atomic Br on Si-terminated TaSi2(10-12) with 15.7 Si per nm² preadsorbed, slab area 1.53 × 10⁻¹⁴ cm² per cell by rev-vdW-DF2 (remark: the surface itself rearranges; the layer rearranges into a lower form than its reference; the layer has a lower arrangement that the search missed; the layer is metastable) => d(Br_ads–Si_surf), shortest 2.27 angstrom